With ωB97X-D3(BJ), we obtain for gaseous TiCl4(NMe3)⁻ (doublet, anion of: tetrachloro(trimethylamine)titanium) a shortest Ti–Cl bond length (central atom to ligand) of 2.318 Å, a maximum centre-to-ligand Ti–Cl distance of 2.327 Å, a r(Ti-N) of 2.427 Å, a smallest angle subtended at titanium by two bonded chlorine atoms of 94 degrees, a θ_max(Cl–Ti–Cl) of 122 degrees and a minimum bond angle θ(Cl–Ti–N) of 84 degrees.
With PBE0-D3(BJ), we obtain for gaseous TiCl4(AsH3) a closest Ti-Cl separation between the central atom and its ligands of 2.184 Å, a maximum centre–ligand Ti–Cl bond distance of 2.200 Å, a distance from the central Ti to the ligand As atom of 2.856 Å, a q_IAO of the central Ti of 1.15 e and a q_Bader(Ti), central atom of 2.06 e.